First-principles data

When the (110) surface of Hf3Si (P42/n) is calculated with r²SCAN+rVV10, the surface energy per unit area is 2.3 J/m².
When the BInTi3 (100) surface (Pm-3m) is calculated with r2SCAN, the surface energy per unit area is 2.0 J/m².
When the (001) surface of Ba4Zr3O10 (I4/mmm) is calculated with r2SCAN, the surface energy per unit area is 0.6 J/m².
We ran r²SCAN+rVV10 on the InMg2N4Sb (120) surface (Pmn21) and found that its surface energy per unit area is 1.6 J/m².
When the CHf3Si (001) surface (Cmcm) is calculated with r2SCAN, the surface energy per unit area is 2.4 J/m².
When the ordered Ge2.75Si0.25N4 (10-2) surface (Pm) is calculated with r2SCAN (remark: may be polar), the surface energy per unit area is 1.7 J/m².
We ran LDA on the CuLi2Mg2 (01-12) surface (R-3m) and found that its surface energy per unit area is 0.8 J/m².
We ran r²SCAN+rVV10 on the BaCuS3Y (130) surface (Cmcm) and found that its surface energy per unit area is 0.7 J/m².
We ran r2SCAN on the (110) surface of MnCoAl5 (Cmcm) and found that its surface energy per unit area is 1.6 J/m².
When the CaCu2Ge2 (102) surface (I4/mmm) is calculated with r2SCAN, the surface energy per unit area is 1.0 J/m².
We ran r²SCAN+U on the CuFNbO3 (110) surface (P-1) and found that its surface energy per unit area is 0.5 J/m².
When the (110) surface of SnGe (F-43m) is calculated with r²SCAN+rVV10, the surface energy per unit area is 1.0 J/m².
When the (100) facet of sillimanite (Al2O5Si) is calculated with r2SCAN, the surface energy per unit area is 0.8 J/m².
When the (10-14) surface of Th2C (R-3m) is calculated with r2SCAN, the surface energy per unit area is 1.0 J/m².
We ran r2SCAN on the BeMgSe2 (100) surface (Pna21) and found that its surface energy per unit area is 0.5 J/m².
When the Ca3Ga4O9 (201) surface (Cmm2) is calculated with r2SCAN, the surface energy per unit area is 1.4 J/m².
We ran r2SCAN on the Ba2CoO7Si2 (102) surface (P-421m) and found that its surface energy per unit area is 0.9 J/m².
We ran r2SCAN on the Cu5Y3 (041) surface (Cmcm) and found that its surface energy per unit area is 1.2 J/m².
When the (001) surface of V4SiC2 (Cmcm) is calculated with r2SCAN, the surface energy per unit area is 2.6 J/m².
When the (10-12) surface of Sr2InGe3 (P3m1) is calculated with r2SCAN (remark: perhaps lowered by a distortion), the surface energy per unit area is 0.5 J/m².
We ran r2SCAN on the NSb2Zr6 (40-1) surface (C2/m) and found that its surface energy per unit area is 1.7 J/m².
We ran r2SCAN on the BRh2Zn2 (031) surface (Cmcm) (remark: perhaps lowered by a distortion) and found that its surface energy per unit area is 1.6 J/m².
We ran r2SCAN on the N2Zr5 (510) surface (C2/c) and found that its surface energy per unit area is 1.9 J/m².
When the ε-NTi2 (211) surface (P42/mnm) is calculated with r2SCAN, the surface energy per unit area is 2.7 J/m².
When the Ca2InN4P (101) surface (I-4) is calculated with r2SCAN (remark: may be polar), the surface energy per unit area is 1.3 J/m².
We ran r2SCAN on the Al4NiZn (111) surface (I41/amd) (no spin) and found that its surface energy per unit area is 1.4 J/m².
We ran r2SCAN on the (310) surface of Na15Ge4 (I-43d) and found that its surface energy per unit area is 0.4 J/m².
When the (001) surface of Dy3U2Ru4 (C2/m) is calculated with r2SCAN, the surface energy per unit area is 1.4 J/m².
When the Ba17Cr12PbS36 (310) surface (C2) is calculated with r2SCAN, the surface energy per unit area is 0.6 J/m².
We ran r²SCAN+rVV10 on the Ba3Bi2Pd (201) surface (Pnma) (remark: may be polar) and found that its surface energy per unit area is 0.6 J/m².
When the Bi8Lu7MnO32 (10-1) surface (C2) is calculated with r2SCAN, the surface energy per unit area is 1.0 J/m².
We ran r2SCAN on the (30-2) surface of Mg2In2Te5 (C2) and found that its surface energy per unit area is 0.4 J/m².